Calculated properties

Within RPBE + transition-state theory with r²SCAN vibrations, Al5Mo (R-3c) (stoichiometric crystal) (remark: the same calculation in r2SCAN missed its lab check on diffusion in compounds; a lower path may exist) is found to have an activation energy for net-transport (non-tracer) diffusion of Mo along the c axis at 300 °C of 4.99 eV, a log₁₀(Dc / cm² s⁻¹) for net Mo transport at 100 °C (non-tracer) of -65.5, a log₁₀(Dc / cm² s⁻¹) for net Mo transport at 300 °C (non-tracer) of -42.0 and a log₁₀(Dc / cm² s⁻¹) for net Mo transport at 400 °C (non-tracer) of -35.5.
Mo3Si (No. 223) (Mo excess of 0.2 at.%) was studied in RPBE + transition-state theory with r²SCAN vibrations (remark: the same calculation in r2SCAN missed its lab check on diffusion in compounds; a lower path may exist), where its Ea of the net-transport (non-tracer) diffusivity of Mo at 300 °C equals 3.54 eV, its log10 D_Mo (cm²/s) at 100 °C, net transport, not tracer equals -48.3, its log10 D_Mo (cm²/s) at 300 °C, net transport, not tracer equals -31.7 and its log10 D_Mo (cm²/s) at 400 °C, net transport, not tracer equals -27.1.